When Ba2DyCu3O7 in Pmmm is calculated with r2SCAN meta-GGA, the PDOS(E$_{F}$) of barium 5d orbitals per eV per atom of Ba is 0.015, the PDOS(E$_{F}$) of dysprosium 5d orbitals per eV per atom of Dy is 0.008, the PDOS(E$_{F}$) of copper 3d orbitals per eV per atom of Cu is 0.31 and the PDOS(E$_{F}$) of oxygen 2p orbitals per eV per atom of O is 0.19. We ran r2SCAN meta-GGA on Zr$_{6}$C$_{2}$NSe$_{3}$ in #12 and found that its ⟨ε$_{2}$^inter⟩ (800–2500 nm) is 21. We ran r²SCAN shifted to the HSE06 gap on Ga$_{2}$Na$_{7}$P$_{5}$ in #11 and found that its refractive index at 589 nm in a direction 50° from the a axis is 3.11, its refractive index n for 589 nm light polarised at 22° to the c axis is 3.18 and its refractive index n$_{b}$ at 589 nm is 3.33. We ran r2SCAN meta-GGA on PdIr$_{4}$Sc$_{5}$ in #123 and found that its NN Sc–Ir separation is 2.76 Å and its NN Sc–Pd separation is 2.87 Å.